DFT results

Formula	Space group	System	Theory	Remark	Result
Nb2MoGa2	P4/mbm	neutral H interstitial, 30-atom cell, from the pure elements	r2SCAN+D3(BJ)-ATM	-	formation energy E$_{f}$ -0.40 eV
MoCu	P4/mmm	(1 1 0) facet, 9.0 Å slab	SCAN+rVV10	doubtful: it includes the strain energy of another functional's geometry	surface energy σ 2.82 J m⁻²
Ta$_{2}$MoS$_{5}$Se	Cm	-	HSE06+D3(BJ)	-	mean atomic volume 17.9 Å³/atom
Ba$_{2}$SnSiS$_{6}$	C2	-	PBEsol	-	threshold energy for strong absorption (10 per micrometer) 2.786 eV; reflectance at 589 nm 23.11 %; refractive index at a wavelength of 589 nm 2.851; absorption index k at 589 nm 0.030; refractive index at a wavelength of 193 nm 2.219; absorption index k at 193 nm 1.937